When Pb4Sn2S2Te3Se (C2) is calculated with PET-OMat-S (machine-learned potential), the volume is 31 Å³/atom. When Zr4C2SbTe (P-6m2) is calculated with r²SCAN, the calculated density is 7.298 g/cm3, the mean nearest-neighbor separation is 2.515 Å, the length of lattice vector a is 3.515 Å, the lattice parameter c is 13.57 Å and the avg. NN distance at the Zr site (3 neighbors) is 2.357 Å.